DFT results

| compound | symmetry | case | method | mean outward shift of the defect site's first shell of neighbours [Å] | largest shift of a host atom [Å] |
|---|---|---|---|---|---|
| MoBr₃ | #59 | neutral Mo vacancy (V(Mo)), 32-atom simulation cell | rVV10 | -0.046 | 0.257 |
| La3Cu4P4O2 | I4/mmm | neutral Cu-on-P antisite (4-fold site), 26-atom cell | r2SCAN | 0.181 | 0.183 |
| La₄Ag₂O | #139 | neutral La-on-Ag antisite (La(Ag)), 35-atom simulation cell | r2SCAN | 0.069 | 0.378 |
| K₂TlInO₄ | #10 | neutral O vacancy (V(O)) (next to 2 In and 1 Tl), 32-atom simulation cell | r2SCAN | -0.006 | 0.467 |
| Cs₃AgF₄ | #71 | neutral Cs vacancy (V(Cs)) (6-fold site), 32-atom simulation cell | r2SCAN | 0.193 | 0.219 |
| NbRhNi₄ | #216 | neutral Rh-on-Nb antisite (Rh(Nb)), 24-atom simulation cell | r2SCAN | -0.004 | 0.005 |
| Ti₃NbGe₅Si₃ | #3 | neutral Ge vacancy (V(Ge)) (next to 8 Ge, 2 Nb, 1 Si and 3 Ti), 36-atom simulation cell | r2SCAN | -0.062 | 0.228 |
| WPt6Ni | P4/mmm | neutral W vacancy, 32-atom cell | r2SCAN | 0.001 | 0.045 |
| PdAuO₂ | #194 | neutral Pd vacancy (V(Pd)), 32-atom simulation cell | r2SCAN | 0.134 | 0.157 |
| Sc₃ZrN₄ | #65 | neutral Zr vacancy (V(Zr)), 32-atom simulation cell | r2SCAN | 0.158 | 0.170 |
| ordered Ba₀.₇₅Sr₀.₂₅Mg | #123 | neutral Mg vacancy (V(Mg)) (8-fold site), 32-atom simulation cell | r2SCAN | -0.002 | 0.128 |
| La₃Ti₄O₁₂ | #38 | neutral O vacancy (V(O)) (site 4 of 5), 38-atom simulation cell | r2SCAN | 0.036 | 0.235 |
| SrPt₃Ga₂ | #191 | neutral Sr vacancy (V(Sr)), 36-atom simulation cell | r2SCAN | -0.014 | 0.320 |
| PtBiSb | #198 | neutral Bi-on-Pt antisite (Bi(Pt)), 24-atom simulation cell | r2SCAN | 0.235 | 0.260 |
| TaTiMo₂Al₁₂ | #139 | neutral Ta-on-Mo antisite (Ta(Mo)), 32-atom simulation cell | r2SCAN | 0.008 | 0.018 |
| ordered In₀.₇₅Al₀.₂₅P₀.₅As₀.₅ | #156 | neutral As vacancy (V(As)) (next to 4 In), 32-atom simulation cell | r2SCAN | -0.119 | 0.620 |
| K3Cu2O4 | Cmcm | neutral K vacancy (6-fold site), 36-atom cell | r2SCAN | 0.134 | 0.241 |
| YF₃ | #165 | neutral F vacancy (V(F)) (next to 6 F and 3 Y), 24-atom simulation cell | r2SCAN | -0.323 | 0.462 |
| V₂IrC | #194 | neutral Ir vacancy (Vac(Ir)), 32-atom simulation cell | r2SCAN | -0.023 | 0.061 |
| TiCu₃Zn₄ | #123 | neutral Zn-on-Ti antisite (Zn(Ti)), 32-atom simulation cell | r2SCAN | -0.014 | 0.054 |
| MgLa₂Ge₂ | #127 | neutral Ge-on-Mg antisite (Ge(Mg)), 30-atom simulation cell | r2SCAN | 0.065 | 0.224 |
| Sc₆SbAs₃S₂ | #2 | neutral As vacancy (V(As)) (site 1 of 2), 36-atom simulation cell | r2SCAN | 0.040 | 0.115 |
| ordered Cd₀.₂₅Zn₀.₇₅S₀.₂₅Te₀.₇₅ | #6 | neutral Te vacancy (V(Te)) (site 2 of 3), 32-atom simulation cell | r2SCAN | -0.292 | 0.993 |
| Pb₇S₂Se₂Te₃ | #2 | neutral Pb vacancy (V(Pb)) (next to 2 Se and 4 Te), 28-atom simulation cell | r2SCAN | 0.026 | 0.238 |